First-principles data

V3Rh2Pt (110) in #123, d_slab = 3.8 Å; r²SCAN; surface energy: 2.7 J/m2
WPd2 in #71; EAM (force field) (remark: without LO-TO splitting); highest zone-center phonon frequency: 166 cm-1
FeAl3Si2 in #108, V_Al (q = 0) center (9-fold site), supercell of 24 atoms; mBEEF; density of states within about 0.4 eV of the Fermi level: 0.300 states/eV per atom
Y4SiSb2 in I-42d, Lu substituting for Y, 1 in 16; HSE06; density of states within about 0.4 eV of the Fermi level: 0.700 states/eV per atom
YIn3Te4 in #166, V_Te (q = 0) center (next to 3 In and 3 Y), 32-atom cell, chemical potentials of the pure elements; HSE06 (remark: doubtful: it includes the strain energy of another functional's geometry); formation energy: 2.9 eV
Y2Nb3C4 in #12; PET-OMAD-S (machine-learned potential); shear modulus (Hill average): 99.13 GPa; Young's modulus (Hill average): 246.3 GPa; highest zone-centre vibration of the computed cell: 649.8 cm⁻¹; Poisson's ratio (Hill average): 0.242; longitudinal speed of sound in a polycrystal: 6.585 km/s; transverse speed of sound in a polycrystal: 3.840 km/s
Sc3AuO6 in P-1, (100) surface, 12.7 Å film; r²SCAN; ionization energy: 5.9 eV
Hf2Zr2VSe10 in #12; r²SCAN+D3(BJ); density of states within about 0.4 eV of the Fermi level: 0.264 states/eV per atom; spin polarisation near the Fermi level: 52.35 %; largest spin moment on one atom: 1.474 μB
NbFeCo4 in #216, V_Co (q = 0) center, supercell of 24 atoms; PBEsol; mean outward shift of the defect site's first shell of neighbours: -0.116 Å; largest shift of a host atom: 0.132 Å
SrPt2ZnGe, (100) surface slab, ~9 Å thick, indexed on the ordered crystal's axes, outermost Pt replaced by Ni; BEEF-vdW (remark: doubtful); density of states within about 0.2 eV of the Fermi level: 0.500 states/eV per atom
Cu8Al3 (100) in #12, d_slab = 11.9 Å; PBEsol; density of states within about 0.2 eV of the Fermi level: 0.375 states/eV per atom
β-MoGe2 in I4/mmm, Pb substituting for Mo, 1 in 9; HSE12; density of states within about 0.4 eV of the Fermi level: 0.227 states/eV per atom
W3Mo3Al2 in #25, Hf_W center (site 1 of 2), 1/12 substitution; HSE03; density of states within about 0.4 eV of the Fermi level: 0.334 states/eV per atom
V2Pt3 in #139; PBEsol; elastic constant C33: 430.0 GPa; elastic constant C44: 138.0 GPa; Poisson's ratio (Hill average): 0.289; longitudinal speed of sound in a polycrystal: 5.216 km/s; transverse speed of sound in a polycrystal: 2.841 km/s; elastic Debye temperature: 391.3 K
LiNiH3 in #221, N_H center, 1/24 substitution; LDA; density of states within about 0.4 eV of the Fermi level: 0.189 states/eV per atom; spin polarisation near the Fermi level: -0.58 %; net spin moment of the cell: 1.624 μB; largest spin moment on one atom: 0.520 μB
AgSnSiAs3 in #1; LDA; formation energy: 0.0 eV/atom
Au5Ag in #123, Pt_Ag center, 1/4 substitution; r²SCAN; density of states within about 0.4 eV of the Fermi level: 0.282 states/eV per atom
Zr3Pd2In in #123, Pb_In center, 1/4 substitution; PBEsol (remark: doubtful: it relaxed to a cell whose proportions differ from the given one's by over 8%); density of states within about 0.4 eV of the Fermi level: 0.882 states/eV per atom
SrIrRhO6 in #149; r²SCAN; lattice constant a: 5.237 Å; lattice constant c: 5.234 Å
AuInBi in P3m1, (11-20) surface, 4.7 Å film; PBEsol; surface energy: 0.6 J/m2
La6Ag6BiSb5 in #189, near configuration; PBEsol; interaction energy of the pair (negative for attraction): -0.019 eV
Cr3Si4 in #139; PET-OMat-S (machine-learned potential) (remark: without LO-TO splitting); highest zone-center phonon frequency: 464 cm-1
CdHg3As8 in #21; vdW-DF3-opt2 (remark: doubtful: it includes the strain energy of another functional's geometry); energy of mixing from CdAs2 and HgAs2 in the I4122 structure: 3.356 meV/atom
Cd5Hg2ZnS8 in #8, V_Cd (q = 0) center (site 3 of 5), supercell of 48 atoms; LDA (remark: doubtful: the moment doesn't fit the electron count, so bands are partly filled on this k-mesh); calculated widest gap near the Fermi level: 0.756 eV; calculated gap between filled and empty levels: 0.000 eV
Cu3AgMo2Te8 in #22; r²SCAN+rVV10 (remark: doubtful: the gap is so narrow that the bands may be inverted); mean electron effective mass: 1.41 m_e
PdNiSn2 (11-20) in #164, d_slab = 8.0 Å; PBEsol; surface energy: 1.3 J/m2
post-perovskite NaNiF3, V_F (q = 0) center (site 1 of 2), 30-atom cell, chemical potentials of the pure elements; PBEsol (remark: not the ground state); formation energy: 4.3 eV
TaCrGaC in #187, Ga_Cr (q = 0) center, supercell of 32 atoms; GAM; density of states within about 0.4 eV of the Fermi level: 0.467 states/eV per atom; spin polarisation near the Fermi level: 28.52 %; largest spin moment on one atom: 2.065 μB
TiPd4Ni3Ge4 (001) in #111, d_slab = 19.2 Å; PBEsol; density of states within about 0.2 eV of the Fermi level: 0.777 states/eV per atom; spin polarisation near the Fermi level: 1.76 %; largest spin moment on one atom: 0.127 μB
YPd2Zn4 (100) in #136, d_slab = 7.3 Å; r²SCAN+D3(BJ)-ATM; work function: 4.1 eV
SrGaSiH in P3m1, (11-20) surface, 6.2 Å film; r²SCAN; surface energy: 0.9 J/m2
CoRuP2 in #11, P_Co (q = 0) center, supercell of 32 atoms; r²SCAN (remark: doubtful: the result may have an error that comes from the set-up or the analysis); mean outward shift of the defect site's first shell of neighbours: 0.050 Å